Formula & System & Functional & Remark & Result \\
\hline
an antiparallel bilayer of GaSe-type AlS on H-MoTe2 sliding from AbA BaaB to AbA CbbC stacking & sites lettered from the bottom, anions in capitals, strained to a common lattice & optB86b-vdW & not checked against measurements; sensitive to the choice of valence shells & interlayer binding energy (in AbA BaaB stacking) 21.49 meV/Å²; sliding barrier (out of AbA BaaB stacking) 20.07 meV per unit cell; sliding barrier per area (out of AbA BaaB stacking) 1.849 meV/Å²; sliding barrier (out of AbA CbbC stacking) 6.41 meV per unit cell; peak interlayer shear stress (out of AbA BaaB stacking) 384 MPa \\
4-layer WSe₂ system with the bottom-to-top layer order AbA, CaC, AbA, BcB & stacking order: bottom → top, anions: uppercase & r2SCAN+rVV10 & not checked against measurements & interlayer E_bind (per interface) 21.81 meV/Å² \\
a 5-layer stack of WS2 in AbA BaB AcA CbC BcB stacking & sites lettered from the bottom, anions in capitals & LDA & not checked against measurements; the LDA lacks long-range dispersion & interlayer E_bind (per interface) 12.39 meV/Å² \\
a 4-layer stack of BN in Ab Bc Ab Ba stacking & sites lettered from the bottom, anions in capitals & LDA & not checked against measurements; the LDA lacks long-range dispersion & interlayer E_bind (per interface) 10.22 meV/Å² \\
AlTe/α-In₂Se₃ heterostructure (GaSe-type monolayer on polar monolayer) & 1×1 on 1×1 cells, the polar layer strained to fit, the polar layer's dipole towards GaSe-type AlTe, which lies on its fourfold side & rev-vdW-DF2 & not checked against measurements & interlayer binding energy E_b 16.49 meV/Å²; interlayer spacing d (between the facing atomic planes) 3.160 Å; voltage of the top-side vacuum with respect to the bottom-side vacuum 1.306 V \\
a stack of α-In2Se3-type Ga2Se3 (fourfold side down), α-In2Se3-type Ga2Se3 (fourfold side down) and α-In2Se3-type Ga2Se3 (fourfold side up) (bottom to top) in AbBcA BaAcB AcBbA stacking & sites lettered from the bottom, anions in capitals & optB86b-vdW & not checked against measurements; rough, as the gap is nearly or fully closed & interlayer E_bind (per interface) 20.43 meV/Å²; potential step ΔV (upper minus lower vacuum) -850.4 mV; 2D sheet polarization normal to the plane (positive toward the top) -7.530 pC/m \\
antiparallel ZrSe₂ homobilayer switching from AbC AcB to AbC BaC stacking by interlayer sliding & biaxially strained by -2%, stacking written from the bottom layer up, anion sites capitalized & rev-vdW-DF2 & not checked against measurements; rough, as the gap is nearly or fully closed; sensitive to the choice of valence shells & interlayer binding energy E_b 19.97 meV/Å²; energy barrier to lateral sliding of the layers 12.68 meV per unit cell; areal sliding energy barrier 1.073 meV/Å²; ideal interlayer shear strength 252 MPa \\
4-layer stack of H-MoTe2 in AbA BcB CbC BcB stacking & stacking order: bottom → top, anions: uppercase & r2SCAN+rVV10 & not checked against measurements & interlayer E_bind (per interface) 22.34 meV/Å²; potential step ΔV (upper minus lower vacuum) -52.2 mV; 2D sheet polarization normal to the plane (positive toward the top) -0.462 pC/m \\
bilayer of WSSe (S-W-Se from the bottom) on MoSSe (S-Mo-Se from the bottom) sliding from AbA BaB to AbA CbC stacking & site order bottom to top, uppercase = anion, coherently strained layers & optB86b-vdW & not checked against measurements; sensitive to the choice of valence shells & interlayer binding energy for AbA BaB stacking 25.14 meV/Å²; energy barrier for sliding out of AbA BaB stacking 24.15 meV per unit cell; energy barrier per unit area for sliding out of AbA BaB stacking 2.675 meV/Å²; energy barrier to leaving the AbA CbC stacking order by sliding 4.46 meV per unit cell; max. interlayer shear stress (initial stacking AbA BaB) 579 MPa \\
vdW trilayer of WS₂ (AbA, bottom), MoS₂ (BaB, middle) and WS₂ (AbA, top) & site order bottom to top, uppercase = anion, coherently strained layers & LDA & not checked against measurements; the LDA lacks long-range dispersion & interlayer E_bind (per interface) 12.89 meV/Å² \\
2D heterojunction of monolayer SnS₂ and polar α-In₂Se₃-structured monolayer Ga₂S₃ & 1×1-on-1×1 interface, polar layer strained to the common lattice, its dipole oriented away from the SnS₂ adjoining its hexacoordinate side & rev-vdW-DF2 & not checked against measurements & interlayer binding energy E_b 17.27 meV/Å²; interlayer spacing d (between the facing atomic planes) 2.950 Å; voltage of the top-side vacuum with respect to the bottom-side vacuum -1.372 V \\
monolayer BN on a polar monolayer of α-In2Se3-type Ga2Se3 & √7×√7 on √3×√3 cells, rotated by 11°, the polar layer strained to fit, the polar layer's dipole towards BN, which lies on its fourfold side & rev-vdW-DF2 & not checked against measurements & interlayer binding energy E_b 14.77 meV/Å²; interlayer spacing d (between the facing atomic planes) 3.470 Å; voltage of the top-side vacuum with respect to the bottom-side vacuum 1.233 V \\
a 5-layer stack of MoS2 in AbA BcB AbA BaB CbC stacking & sites lettered from the bottom, anions in capitals & LDA & not checked against measurements; the LDA lacks long-range dispersion & interlayer E_bind (per interface) 12.66 meV/Å² \\
sliding α-In₂Se₃ vdW bilayer (inner cation planes fourfold coordinated, initial stacking AcBbA BcCaB, final stacking AcBbA CaAbC) & biaxially strained by -4%, stacking written from the bottom layer up, anion sites capitalized & rev-vdW-DF2 & not checked against measurements; a layer's own planes slip at some shifts, so it may keep its form only by symmetry; sensitive to the choice of valence shells & interlayer binding energy E_b 16.21 meV/Å²; ideal interlayer shear strength 270 MPa \\
monolayer HfS2 on a polar monolayer of CuInP2S6 & √3×√3 on 1×1 cells, rotated by 30°, the polar layer strained to fit, the polar layer's dipole towards HfS2, which lies on its side with the Cu & r2SCAN+rVV10 & not checked against measurements & interlayer binding energy E_b 17.65 meV/Å²; interlayer spacing d (between the facing atomic planes) 3.070 Å; voltage of the top-side vacuum with respect to the bottom-side vacuum 0.559 V; charge transfer in electrons from the polar layer to HfS₂ 0.39 ×10¹² cm⁻² \\
1L PtSe₂ sliding on 1L SnS₂ in parallel orientation from AbC-AbC to AbC-BcA stacking & site order bottom to top, uppercase = anion, coherently strained layers & optB86b-vdW & not checked against measurements; sensitive to the choice of valence shells & interlayer binding energy (in AbC AbC stacking) 21.79 meV/Å²; sliding barrier (out of AbC AbC stacking) 23.50 meV per unit cell; sliding barrier per area (out of AbC AbC stacking) 1.993 meV/Å²; sliding barrier (out of AbC BcA stacking) 22.75 meV per unit cell; peak interlayer shear stress (out of AbC AbC stacking) 497 MPa \\
antiparallel bilayer of InSe sliding from AbbA BaaB to AbbA CbbC stacking & stacking order: bottom → top, anions: uppercase & LDA & not checked against measurements; the LDA lacks long-range dispersion & interlayer binding energy (in AbbA CbbC stacking) 10.45 meV/Å² \\
monolayer H-MoTe2 on a polar monolayer of α-In2Se3 & 2×2 on √3×√3 cells, rotated by 30°, the polar layer strained to fit, the polar layer's dipole towards H-MoTe2, which lies on its fourfold side & optB86b-vdW & not checked against measurements & interlayer binding energy E_b 17.77 meV/Å²; interlayer spacing d (between the facing atomic planes) 3.560 Å \\
antiparallel bilayer of Bi2Se3 on InSe sliding from AbbA BaCbA to AbbA CbAcB stacking & site order bottom to top, uppercase = anion, coherently strained layers & LDA & not checked against measurements; the LDA lacks long-range dispersion & interlayer binding energy (in AbbA CbAcB stacking) 13.25 meV/Å² \\
antiparallel PtSe₂ homobilayer switching from AbC AcB to AbC BaC stacking by interlayer sliding & biaxially strained by +4%, stacking written from the bottom layer up, anion sites capitalized & LDA & not checked against measurements; the LDA lacks long-range dispersion & interlayer binding energy E_b 19.66 meV/Å² \\
bilayer of α-In2Se3-type Ga2S3 (fourfold side up) on α-In2Se3-type Ga2S3 (fourfold side down) sliding from AbBcA BaCcB to AbBcA CbAaC stacking & stacking order: bottom → top, anions: uppercase & optB86b-vdW & not checked against measurements; sensitive to the choice of valence shells & interlayer binding energy E_b 20.20 meV/Å²; ideal interlayer shear strength 337 MPa \\
R-type (parallel) bilayer GaS sliding from the AbbA BccB state to the AbbA CaaC state & stacking order: bottom → top, anions: uppercase & LDA & not checked against measurements; the LDA lacks long-range dispersion & interlayer binding energy E_b 8.49 meV/Å² \\
a bilayer of GaSe-type In2SSe (Se-In-In-S from the bottom) on InSe sliding from AbbA BaaB to AbbA CbbC stacking & sites lettered from the bottom, anions in capitals, strained to a common lattice & optB86b-vdW & not checked against measurements; sensitive to the choice of valence shells & interlayer binding energy (in AbbA CbbC stacking) 19.05 meV/Å²; sliding barrier (out of AbbA CbbC stacking) 21.08 meV per unit cell; sliding barrier per area (out of AbbA CbbC stacking) 1.535 meV/Å²; sliding barrier (out of AbbA BaaB stacking) 15.76 meV per unit cell; peak interlayer shear stress (out of AbbA CbbC stacking) 337 MPa \\
3-layer stack of MoSi2N4 in AbBcBbA CaAbAaC AcCbCcA stacking & stacking order: bottom → top, anions: uppercase & r2SCAN+rVV10 & not checked against measurements & interlayer E_bind (per interface) 28.05 meV/Å²; potential step ΔV (upper minus lower vacuum) -130.1 mV; 2D sheet polarization normal to the plane (positive toward the top) -1.152 pC/m \\